According to r2SCAN+rVV10, CaLa2N (R-3m) has an unscreened intraband plasma energy of 1.59 eV, a minimum principal-axis bare plasma energy ħω_p,min of 1.13 eV, a lowest-energy plasmon of 10.96 eV, a −ε1/ε2 at 633 nm of 0.68, a percentage of solar radiation absorbed by an opaque slab of 49 % and a luminous transmittance T_lum for a 10 nm thin film of 60 %.

According to r2SCAN, BiPd₆Sb₂ (P-62m, #189) has an unscreened intraband plasma energy of 5.34 eV, a minimum principal-axis bare plasma energy ħω_p,min of 4.62 eV, a lowest-energy plasmon of 13.39 eV, a −ε1/ε2 at 633 nm of 0.22, a percentage of solar radiation absorbed by an opaque slab of 40 % and a luminous transmittance T_lum for a 10 nm thin film of 31 %.

At the r2SCAN level, Pd₄ScZn₃ (R-3m, #166) shows an unscreened intraband plasma energy of 5.80 eV, a minimum principal-axis bare plasma energy ħω_p,min of 5.07 eV, a lowest-energy plasmon of 11.37 eV, a −ε1/ε2 at 633 nm of 0.17, a percentage of solar radiation absorbed by an opaque slab of 38 % and a luminous transmittance T_lum for a 10 nm thin film of 31 %.

At the r2SCAN level, Sr3Pt2Ge4 (C2/m) shows an unscreened intraband plasma energy of 3.20 eV, a minimum principal-axis bare plasma energy ħω_p,min of 2.07 eV, a lowest-energy plasmon of 12.63 eV, a −ε1/ε2 at 633 nm of 0.06, a percentage of solar radiation absorbed by an opaque slab of 50 % and a luminous transmittance T_lum for a 10 nm thin film of 35 %.

At the r2SCAN level, In₃Mg₅ (Fmmm, #69) shows an unscreened intraband plasma energy of 7.51 eV, a minimum principal-axis bare plasma energy ħω_p,min of 6.91 eV, a lowest-energy plasmon of 11.61 eV, a −ε1/ε2 at 633 nm of 1.4, a percentage of solar radiation absorbed by an opaque slab of 16 % and a luminous transmittance T_lum for a 10 nm thin film of 14 %.

At the r2SCAN level, MgIr6Ga5 (Cmmm) shows an unscreened intraband plasma energy of 4.80 eV, a minimum principal-axis bare plasma energy ħω_p,min of 4.68 eV, a lowest-energy plasmon of 19.85 eV, a percentage of solar radiation absorbed by an opaque slab of 48 %, a luminous transmittance T_lum for a 10 nm thin film of 28 % and an energy width ΔE of the hyperbolic window of 0.00 eV.

According to r2SCAN, As₃Ni₄Sr₂Zn (P-4m2, #115) has an unscreened intraband plasma energy of 3.78 eV, a minimum principal-axis bare plasma energy ħω_p,min of 2.88 eV, a lowest-energy plasmon of 15.28 eV, a −ε1/ε2 at 633 nm of 0.45, a percentage of solar radiation absorbed by an opaque slab of 44 % and a luminous transmittance T_lum for a 10 nm thin film of 40 %.

At the r2SCAN level, ScPd6Au (P4/mmm) shows an unscreened intraband plasma energy of 4.87 eV, a minimum principal-axis bare plasma energy ħω_p,min of 4.42 eV, a lowest-energy plasmon of 8.48 eV, a percentage of solar radiation absorbed by an opaque slab of 37 %, a luminous transmittance T_lum for a 10 nm thin film of 18 % and an energy width ΔE of the hyperbolic window of 0.00 eV.

At the r2SCAN level, Y4Ni2GaGe4 (C2/m) shows an unscreened intraband plasma energy of 2.62 eV, a minimum principal-axis bare plasma energy ħω_p,min of 2.07 eV, a lowest-energy plasmon of 15.52 eV, a percentage of solar radiation absorbed by an opaque slab of 47 %, a luminous transmittance T_lum for a 10 nm thin film of 24 % and an energy width ΔE of the hyperbolic window of 0.00 eV.

At the r2SCAN level, Au₅Sb (P4/mmm, #123) shows an unscreened intraband plasma energy of 5.93 eV, a minimum principal-axis bare plasma energy ħω_p,min of 5.71 eV, a lowest-energy plasmon of 12.08 eV, a −ε1/ε2 at 633 nm of 0.66, a percentage of solar radiation absorbed by an opaque slab of 28 % and a luminous transmittance T_lum for a 10 nm thin film of 21 %.

At the r2SCAN level, NZr₂ (I4₁/amd, #141) shows an unscreened intraband plasma energy of 3.26 eV, a lowest-energy plasmon of 16.99 eV, a −ε1/ε2 at 633 nm of 0.09, a percentage of solar radiation absorbed by an opaque slab of 44 %, a luminous transmittance T_lum for a 10 nm thin film of 26 % and an energy width ΔE of the hyperbolic window of 0.00 eV.

According to r2SCAN, B₂Ni₅Zn₂ (Cmce, #64) has an unscreened intraband plasma energy of 3.26 eV, a lowest-energy plasmon of 14.32 eV, a −ε1/ε2 at 633 nm of 0.19, a percentage of solar radiation absorbed by an opaque slab of 40 %, a luminous transmittance T_lum for a 10 nm thin film of 25 % and an energy width ΔE of the hyperbolic window of 0.00 eV.

At the r2SCAN level, InSn₂ (C2/m, #12) shows an unscreened intraband plasma energy of 9.83 eV, a minimum principal-axis bare plasma energy ħω_p,min of 9.12 eV, a lowest-energy plasmon of 12.45 eV, a −ε1/ε2 at 633 nm of 1.7, a percentage of solar radiation absorbed by an opaque slab of 12 % and a luminous transmittance T_lum for a 10 nm thin film of 11 %.

According to r2SCAN, AsCu₂PSi₂Zr₂ (P4mm, #99) has an unscreened intraband plasma energy of 3.26 eV, a minimum principal-axis bare plasma energy ħω_p,min of 2.13 eV, a lowest-energy plasmon of 18.56 eV, a percentage of solar radiation absorbed by an opaque slab of 49 %, a luminous transmittance T_lum for a 10 nm thin film of 24 % and an energy width ΔE of the hyperbolic window of 0.00 eV.

At the r2SCAN level, In₃PdSi₂Y₃ (P-62m, #189) shows an unscreened intraband plasma energy of 3.21 eV, a minimum principal-axis bare plasma energy ħω_p,min of 2.77 eV, a lowest-energy plasmon of 13.57 eV, a percentage of solar radiation absorbed by an opaque slab of 47 %, a luminous transmittance T_lum for a 10 nm thin film of 22 % and an energy width ΔE of the hyperbolic window of 0.00 eV.

At the r2SCAN level, IrRuSi₂Sr (I-4m2, #119) shows an unscreened intraband plasma energy of 3.96 eV, a minimum principal-axis bare plasma energy ħω_p,min of 3.46 eV, a lowest-energy plasmon of 15.96 eV, a percentage of solar radiation absorbed by an opaque slab of 53 %, a luminous transmittance T_lum for a 10 nm thin film of 33 % and an energy width ΔE of the hyperbolic window of 0.00 eV.